Calculated properties

HSE06 predicts that SiGe₇ in P-4m2 (-1% strain applied along the [110] axis) has a lowest optical-branch frequency at the BZ center (negative for an imaginary mode) of 74.90 cm-1.
MACE-MPA-0 (machine-learned potential) gives LiBaGaSb2 in I-4m2 a lowest optical-branch frequency at the BZ center (negative for an imaginary mode) of 53.61 cm-1.
PBEsol predicts that La₂GaNiB₂N₂ in P-4m2 has a lowest optical-branch frequency at the BZ center (negative for an imaginary mode) of 111.8 cm-1, a phonon-limited basal-plane resistivity at room temperature of 17.71 μΩ cm, a c-axis ρe-ph at room temperature of 46.52 μΩ cm, a λe-ph of 0.437 and an electronic mean free path ℓ at room temperature of 6.534 nm.
PBEsol gives B5N3Sb2 in Imm2 a lowest optical-branch frequency at the BZ center (negative for an imaginary mode) of 49.38 cm-1.
PBEsol gives RbB₃S₅ in P1 (in the KB₃S₅ lattice) a lowest optical-branch frequency at the BZ center (negative for an imaginary mode) of 64.40 cm-1, a mean high-frequency relative permittivity of 4.522 and an isotropically averaged refractive index n(λ → ∞) of 2.127.
r²SCAN gives SrCa₃O₄ in Pm-3m (ε_biax = +3% in the (001) plane, all other strains zero) a lowest optical-branch frequency at the BZ center (negative for an imaginary mode) of 128.7 cm-1, a mean high-frequency relative permittivity of 3.508, an isotropically averaged refractive index n(λ → ∞) of 1.873 and a signed birefringence (nε − nω) of 0.005.
PET-MAD-S 1.6 (machine-learned potential) gives V₄LiCuC₂ in P-6m2 a lowest optical-branch frequency at the BZ center (negative for an imaginary mode) of 45.64 cm-1.
r²SCAN gives In2Ga2Sb3As in P3m1 (+1.5% biaxial strain in the (0001) plane) a lowest optical-branch frequency at the BZ center (negative for an imaginary mode) of 31.87 cm-1.
r²SCAN+D3(BJ) gives MgLu₂SnO₆ in R-3 a lowest optical-branch frequency at the BZ center (negative for an imaginary mode) of 119.2 cm-1, a mean high-frequency relative permittivity of 3.766, an isotropically averaged refractive index n(λ → ∞) of 1.941 and a signed birefringence (nε − nω) of -0.014.
r²SCAN+D3(BJ) gives CaMgAsI in R-3m a lowest optical-branch frequency at the BZ center (negative for an imaginary mode) of 41.10 cm-1.
r²SCAN gives V₃C₄ in Immm (in the V₃B₄ lattice) a lowest optical-branch frequency at the BZ center (negative for an imaginary mode) of 92.86 cm-1.
HSE12s gives Y3PdAg2 in P-3m1 a lowest optical-branch frequency at the BZ center (negative for an imaginary mode) of 39.96 cm-1.
r²SCAN gives BaB₂PbO₆ in R-3 a lowest optical-branch frequency at the BZ center (negative for an imaginary mode) of 79.12 cm-1.
PBEsol predicts that In₄AlAs₅ in I-4m2 has a lowest optical-branch frequency at the BZ center (negative for an imaginary mode) of 43.16 cm-1, a mean phonon thermal conductivity κph at a temperature of 300 K of 13.41 W/m·K, a phonon thermal conductivity perpendicular to the c-axis at room temperature of 15.27 W/m·K and a directionally averaged lattice thermal conductivity at room temperature without isotope scattering of 13.43 W/m·K.
PBEsol predicts that NbRh₃Ga₂ in P4/mmm (in the VRh₃Ga₂ lattice) has a lowest optical-branch frequency at the BZ center (negative for an imaginary mode) of 109.2 cm-1.
PET-MAD-S 1.6 (machine-learned potential) gives Cu₂SiS₂Se in Imm2 a lowest optical-branch frequency at the BZ center (negative for an imaginary mode) of 69.90 cm-1, a mean phonon thermal conductivity κph at a temperature of 300 K of 3.827 W/m·K and a directionally averaged lattice thermal conductivity at room temperature without isotope scattering of 3.864 W/m·K.
HSE06 predicts that PdNiGe in P4/nmm has a lowest optical-branch frequency at the BZ center (negative for an imaginary mode) of 105.8 cm-1.
HSE06 predicts that NaAgAl₂S₄ in I-4 (-2% equibiaxial strain in (001)) has a lowest optical-branch frequency at the BZ center (negative for an imaginary mode) of 60.24 cm-1.
r²SCAN gives ω-Nb in P6/mmm (+1.5% uniaxial strain along [1-100]) a lowest optical-branch frequency at the BZ center (negative for an imaginary mode) of -161.5 cm-1.
PET-MAD-S 1.6 (machine-learned potential) predicts that Y₂Ru₂Zn in Immm (+1.2% shear deformation between [010] and [100]) has a lowest optical-branch frequency at the BZ center (negative for an imaginary mode) of 86.44 cm-1.
SevenNet-l3i5 (machine-learned potential) gives Mg₅SSe₄ in I4/mmm a lowest optical-branch frequency at the BZ center (negative for an imaginary mode) of 60.92 cm-1.
r²SCAN gives GaGe₃C₃N in Pm a lowest optical-branch frequency at the BZ center (negative for an imaginary mode) of 151.1 cm-1, a mean high-frequency relative permittivity of 7.010 and an isotropically averaged refractive index n(λ → ∞) of 2.647.
PET-OMat-S (machine-learned potential) gives Y₄NiCu₃ in P4/mmm a lowest optical-branch frequency at the BZ center (negative for an imaginary mode) of 48.78 cm-1.
r²SCAN predicts that KBeP in P6₃/mmc has a lowest optical-branch frequency at the BZ center (negative for an imaginary mode) of 94.95 cm-1, a mean phonon thermal conductivity κph at a temperature of 300 K of 15.23 W/m·K, a phonon thermal conductivity perpendicular to the c-axis at room temperature of 20.08 W/m·K, a lattice thermal conductivity parallel to c (300 K) of 5.542 W/m·K and a directionally averaged lattice thermal conductivity at room temperature without isotope scattering of 15.51 W/m·K.